Simulation summary

wurtzite AlN [P6₃mc], Ca–Si defect pair (Ca_Al–Si_Al), charge 0, C1 symmetry | RPBE at r2SCAN's lattice | average Si–N bond length over 2 bonds to the defect Si 1.746 Å